Simulation summary

* amorphous InGaZnO4, In atom (with a share of the trapped electrons; neighbours O at 2.12, 2.18, 2.26 and 2.31 Å; nearest metal In at 2.84 Å; 2.08 Å from the defect) at an O vacancy (charge 0; the missing O was bonded to 2 In, 1 Ga and 1 Zn; nearest metals In at 2.0 Å, In at 2.1 Å, Ga at 2.4 Å, Zn at 2.4 Å and In at 3.2 Å): r2SCAN (remark: such values missed their lab check, which had only other elements; a learned potential made the glass) quadrupole coupling C_Q of ¹¹⁵In -298 MHz, field-gradient asymmetry η 0.82